First-principles data

| crystal | space group | case | method | remark | average electron effective mass [m_0] |
|---|---|---|---|---|---|
| Ba2SnTiO6 | Amm2 | - | PBEsol | - | 0.42 |
| MgZnSi2As4 | I-4 | - | LDA | - | 0.09 |
| anatase HfO2 | - | +1% biaxial strain in the (001) plane | PBEsol | - | 0.57 |
| SiGe3O8 | Immm | -2% biaxial strain in the (001) plane | PBEsol+D3 | - | 0.31 |
| Sn3HfTi2O9 | P4mm | - | PBE | - | 1.12 |
| CdMg4O5 | I-4m2 | +1.6% biaxial strain in the (001) plane | PBEsol | - | 0.33 |
| PtZrTiS6 | - | nanosheet, +1.5% biaxial strain in its plane | PBE | - | 1.17 |
| Al2AsSb | R3m | +1.6% biaxial strain in the (0001) plane, other dimensions held | r2SCAN | - | 0.11 |
| NbFeP | F-43m | - | r2SCAN | - | 0.29 |
| Cd3Zn2S3Se2 | Cm | - | r2SCAN | - | 0.14 |
| Pb3HgSeTe3 | R3m | - | PBEsol | doubtful | 0.45 |
| SrSe | Fm-3m | +1.2% shear strain between [001] and [110] | r2SCAN | doubtful | 0.39 |
| CuZn2GaS4 | I-42m | +2% uniaxial strain along [001] | PBEsol | - | 0.15 |
| Ga3AlN4 | R-3m | - | PBE+D4 | - | 0.26 |
| YAlPAs | Pmm2 | - | PBEsol | - | 0.42 |
| Ge3Si | R3m | -1% biaxial strain in the (10-10) plane | PBE | doubtful: the gap is so narrow that the bands may be inverted | 0.04 |
| GaY2BN4 | Pm | - | r2SCAN | - | 0.90 |
| PbSb2O6 | R-3m | at 3 GPa | r2SCAN | - | 2.81 |
| hexagonal BN | - | - | SCAN | - | 0.53 |
| GeSi3O8 | C2/m | +0.5% biaxial strain in the (100) plane | revPBE+D3(BJ) | - | 0.43 |
| Sr2SeSO2 | Cc | - | PBEsol | - | 0.73 |
| Li2TaNbO6 | R-3 | -3.6% uniaxial strain along [0001], other dimensions held | rSCAN | - | 0.67 |
| BaPbTi2O6 | Amm2 | - | mBJ | - | 1.02 |
| TiZr2SiO8 | I-4 | - | PBEsol | - | 2.23 |